Calculated properties

compound; symmetry; case; functional; remark; density of states within about 0.2 eV of the Fermi level [states/eV per atom]; spin polarisation near the Fermi level [%]; largest spin moment on one atom [μB]; mean in-plane stress, positive in tension [GPa]
NiCoTe2O2; P4mm, no. 99; +2.4% biaxial strain in the (001) plane; r²SCAN; doubtful: the cells may be in different spin or electronic states, so their differences needn't come from the stated change; 0.394; -26.44; 2.371; -11.60